a-InGaZnO₄ at a low density of 5.24 g/cm³, O atom (bonded to 1 In and 2 Ga; 3.80 Å from the defect) at an O vacancy holding one H (charge -1; as H on metal; the missing O was bonded to 2 Ga and 2 Zn; nearest metals Ga at 1.8 Å, Zn at 2.5 Å, Ga at 2.9 Å, In at 3.3 Å and Zn at 3.5 Å)
functional: DFT-r2SCAN
remark: such values missed their lab check; a learned potential made the glass; it may ionize in a larger cell; metals trap two of the electrons, and in HSE06 such forms are almost never as stable as charge +1; includes a lasting rearrangement of the glass
¹⁷O NMR quadrupolar coupling parameter C_Q: 5.34 MHz
η (EFG): 0.28